First-principles data

HSE06+D3(BJ) run on SiSeS [#115], at the lattice parameters of GeSeS finished: theoretical band gap = 1.42 eV
SevenNet-0 (machine-learned potential) run on TiTaMo4 [F-43m] finished: Hill-averaged shear modulus G_H = 25.88 GPa, polycrystalline Young's modulus (Hill) = 74.26 GPa, elastic constant C11 = 215.1 GPa, elastic constant C12 = 176.7 GPa, elastic constant C44 = 31.65 GPa, polycrystalline Poisson's ratio ν (Hill average) = 0.435
MACE-MPA-0 (machine-learned potential) run on lead bismuth iodide Pb₂BiI [#166] finished: Hill-averaged shear modulus G_H = 10.42 GPa, polycrystalline Young's modulus (Hill) = 27.88 GPa, elastic constant C11 = 44.49 GPa, elastic constant C12 = 20.71 GPa, elastic constant C13 = 23.62 GPa, elastic constant C33 = 33.65 GPa
r²SCAN run on strontium ruthenium iron oxide Sr₃RuFe₂O₉ [#164] finished: cell volume per atom = 11.8 Å3/atom
MACE-MPA-0 (machine-learned potential) run on potassium sodium yttrium chloride KNa₂YCl₆ [#146], under biaxial strain of +1.5% in the (0001) plane finished: strain energy = 1.177 meV per atom, direction-averaged in-plane stress σ_ip (positive for tension) = 0.415 GPa
rev-vdW-DF2 run on In₂AlTeSe₂ [#8] finished: m_h* (harmonic average over directions) = 0.173 m₀
r²SCAN run on stannite Cu2ZnSiS4 [I-42m], +1.6% biaxial strain in the (110) plane, other dimensions held finished: median optical transition energy = 5.988 eV, strain energy = 5.330 meV per atom, direction-averaged in-plane stress σ_ip (positive for tension) = 3.047 GPa
PBEsol run on sodium hafnium fluoride Na₂HfF₆ [#71] finished: theoretical minimum direct band gap = 6.530 eV
PBEsol run on Ti-Mo-Ru compound TiMoRu₂ [#123], under biaxial strain of +1.6% in the (100) plane finished: cell volume per atom = 14.5 Å3/atom
rev-vdW-DF2 run on TiPtSe₂Te₂ [#156], +1.5% [11̄00] uniaxial strain finished: density of electronic states g(E) within roughly 0.2 eV on either side of the Fermi level = 0.469 states/eV per atom, strain energy = 1.410 meV per atom, uniaxial stress (tension positive) = 1.204 GPa
LDA run on Mn-Fe-Ga compound MnFe₃Ga₄ [#123] finished: cell volume per atom = 11.4 Å3/atom
vdW-DF-C09 run on TaW3S7Te [P3m1] finished: theoretical band gap = 0.00 eV